Q: What does r2SCAN meta-GGA give for Al4Au2CaSi (P4/nmm, No. 129)?
A: The CIELAB lightness L* is 73, the a* coordinate in CIELAB color space is -1, the b* coordinate in CIELAB colour space is -4 and the CIELAB chroma C* is 4.

Q: What does r²SCAN+rVV10 give for In2ZnPbBr6 (R-3, No. 148)?
A: The Bader volume averaged over Pb sites is 25.2 Å3, the Bader volume averaged over Zn sites is 11.4 Å3, the Bader volume averaged over In sites is 33.3 Å3 and the Bader volume averaged over Br sites is 36.0 Å3.

Q: What does r²SCAN+U+rVV10 give for CrGaF3 (P-1, No. 2)?
A: The stiffness matrix element C44 is 6.3 GPa, the stiffness matrix element C55 is 16.4 GPa, the stiffness matrix element C66 is 20.9 GPa, the stiffness matrix element C14 is -2.5 GPa, the stiffness matrix element C15 is -7.0 GPa and the stiffness matrix element C16 is -5.8 GPa.

Task: estimate the r2SCAN meta-GGA result for NbLi5O5 (C2/m, No. 12).
Answer: formation energy per atom -2.45 eV atom⁻¹

Task: estimate the r²SCAN+U+rVV10 result for CuAg5Cl8 (I-4, No. 82).
Answer: volume per atom 22.1 Å^3/atom

Task: estimate the r²SCAN+U result for Sr3FeTa2O9 (C2/m).
Answer: maximum sphere-projected spin moment 3.46 μB

Q: What does r2SCAN meta-GGA give for LaAuZn (P-6m2)?
A: The EFG tensor eigenvalue V_zz for La is 1.51 ×10²¹ V/m², the η_Q(La) is 0.00, the La NQCC (absolute value) is 7.51 MHz, the maximum lanthanum nuclear quadrupole resonance (NQR) frequency is 1.61 MHz, the EFG tensor eigenvalue V_zz for Zn is 9.28 ×10²¹ V/m² and the η_Q(Zn) is 0.00.

Task: estimate the r2SCAN meta-GGA result for Sn2Hf (Fddd, No. 70).
Answer: Fermi-level density of states 0.35 per eV per atom

Q: What does r²SCAN+rVV10 give for KFrSb3 (Fmmm, No. 69)?
A: The reflectivity at 450 nm is 29 %, the reflectivity at 550 nm is 28 %, the reflectivity at 633 nm is 24 % and the reflectivity at 650 nm is 23 %.

Task: estimate the r²SCAN+SOC result for WCaSrBaO6 (Cm, No. 8).
Answer: spin-splitting energy ΔE (VB) 0.00 meV, SOC-induced conduction-band spin splitting 0.00 meV and linear spin-splitting coefficient of the conduction band 0.09 eV Å

Q: What does r2SCAN meta-GGA give for ZnBa2F8 (C2/m, No. 12)?
A: The E_hull is 60 meV/atom, the cohesive energy of the solid is 4.11 eV atom⁻¹ and the volumetric mass density is 5.05 g/cm^3.

Task: estimate the r2SCAN meta-GGA result for CoSn-type PbRh.
Answer: interband part of Im ε(ω) at a photon energy of 3 eV 13 and interband part of Im ε(ω) at a photon energy of 5 eV 8.9

Q: What does r²SCAN+rVV10 give for BaCa3Pt (I4mm)?
A: The Fermi-level density of states is 0.42 per eV per atom.

Task: estimate the r2SCAN meta-GGA result for CaLaNi2Ge4 (Amm2).
Answer: closest Ni–Ge contact distance 2.32 Å, closest Ca–Ge contact distance 3.16 Å and closest La–Ge contact distance 3.19 Å

Task: estimate the r2SCAN meta-GGA result for Sc8As3P3S (R-3m, No. 166).
Answer: unscreened Drude plasma energy 2.36 eV, lowest principal unscreened plasma frequency 2.22 eV, lowest plasmon frequency 17.57 eV, solar absorptance at zero transmittance 58 %, T_lum (film thickness 10 nm) 37 % and width of the hyperbolic region 0.00 eV

Q: What does r²SCAN+rVV10 give for ZrY2K2Se6 (C2/m, No. 12)?
A: The stiffness matrix element C11 is 82.9 GPa, the stiffness matrix element C12 is 21.4 GPa, the stiffness matrix element C13 is 16.2 GPa, the stiffness matrix element C22 is 86.6 GPa, the stiffness matrix element C23 is 16.6 GPa and the stiffness matrix element C33 is 47.4 GPa.

Q: What does r²SCAN+rVV10 give for TlGa3I4 (Cmmm)?
A: The energy separation between the two highest valence bands is 0.12 eV.

Task: estimate the r2SCAN meta-GGA result for Ba3Au2Zn4 (C2/m).
Answer: ρλ along the worst axis 18.3 ×10⁻¹⁶ Ω m²

Q: What does r²SCAN shifted to the HSE06 gap give for AcYbS3 (Cmcm, No. 63)?
A: The refractive index in the long-wavelength limit is 2.71, the electronic contribution to the dielectric constant is 7.36, the n(589 nm) is 3.21, the long-wavelength refractive-index anisotropy is 0.064, the double refraction for 589 nm light is 1.032 and the lowest photon energy with direct absorption coefficient α_dir ≥ 1 μm⁻¹ is 1.84 eV.

Q: What does r2SCAN meta-GGA give for Co2PaSiC (Cmcm, No. 63)?
A: The silicon 3p band centre (filled states only, Fermi level at zero) is -3.72 eV, the 2p orbital population per C atom (occupied states) is 3.1 and the carbon 2p band centre (filled states only, Fermi level at zero) is -3.76 eV.

Task: estimate the r2SCAN meta-GGA result for Sn3Ru4Mg (I4/mmm, No. 139).
Answer: ρλ along the worst axis 14.9 ×10⁻¹⁶ Ω m²

Task: estimate the r2SCAN meta-GGA result for samsonite (MnAg4Sb2S6).
Answer: net magnetic moment μ 0.00 Bohr magnetons per atom

Q: What does r2SCAN meta-GGA give for GaRu6Ti5 (Immm, No. 71)?
A: The Fermi-level density of states is 0.24 per eV per atom.

Q: What does r2SCAN meta-GGA give for AlMnV (I4mm, No. 107)?
A: The average spin moment per V atom including induced moments is 2.15 μB and the average spin moment per Mn atom including induced moments is 2.74 μB.

Task: estimate the r²SCAN+U result for BiCoRuO6 (P312).
Answer: stiffness matrix element C11 282 GPa, stiffness matrix element C12 116 GPa, stiffness matrix element C13 86.7 GPa, stiffness matrix element C33 147 GPa, stiffness matrix element C44 81.0 GPa and stiffness matrix element C15 16.8 GPa

Task: estimate the r2SCAN meta-GGA result for Ga3CuCa3Si2 (P-62m, No. 189).
Answer: interband part of Im ε(ω) at a photon energy of 0.5 eV 7.7, interband part of Im ε(ω) at a photon energy of 0.75 eV 11, interband part of Im ε(ω) at a photon energy of 1 eV 37, interband part of Im ε(ω) at a photon energy of 1.25 eV 38, interband part of Im ε(ω) at a photon energy of 1.5 eV 32 and interband part of Im ε(ω) at a photon energy of 2 eV 39

Task: estimate the r2SCAN meta-GGA result for Zr2ZnN (Cmcm).
Answer: Bader volume averaged over Zr sites 14.9 Å3, Bader volume averaged over Zn sites 20.4 Å3 and Bader volume averaged over N sites 12.2 Å3

Task: estimate the r²SCAN+rVV10 result for SnLiNa2Br6 (R3, No. 146).
Answer: density of states effective mass for electrons 7.4 m0, CB effective density of states at room temperature 5.1e+20 cm⁻³, CB1–CB2 separation within the CBM spin channel 3.25 eV, effective mass (holes) 8.6 m0, m_h* (DOS) 13 m0 and valence band effective density of states N_v at room temperature 1.2e+21 cm⁻³

Task: estimate the r2SCAN meta-GGA result for Pd3Cr (I4/mmm, No. 139).
Answer: formation energy per atom -0.15 eV atom⁻¹

Task: estimate the r2SCAN meta-GGA result for AuCoV6 (Pm-3, No. 200).
Answer: Co NQCC (absolute value) 7.23 MHz and maximum cobalt nuclear quadrupole resonance (NQR) frequency 1.55 MHz

Q: What does r2SCAN meta-GGA give for Al2Sc (P6_3/mmc, No. 194)?
A: The CIELAB lightness L* is 81, the a* coordinate in CIELAB color space is 0.00, the b* coordinate in CIELAB colour space is 3 and the CIELAB chroma C* is 3.

Task: estimate the r2SCAN meta-GGA result for Rh2PbK2O6 (C2/m, No. 12).
Answer: closest Rh–O contact distance 2.06 Å, closest Pb–O contact distance 2.23 Å and closest K–O contact distance 2.62 Å